Calculated properties

Formula & System & Method & Remark & Length of the newly formed Sr-Cl bond in the product [angstrom] \\
\hline
hydroxylated tetragonal SrTiO3(001), SrO-ended, with 3.3 OH that bridge two Sr and 3.3 lattice OH per nm² & etch step *Sr + *OH + HCl(g) + H2O(g) → *Sr-Cl + H2O(g) + H2O(g) (HCl turning OH into H2O, with H2O as the proton's relay, with its Cl going to Sr), 1.21 nm² surface cell & r²SCAN+rVV10 & the surface is metastable, as it has a lower form & 2.99 \\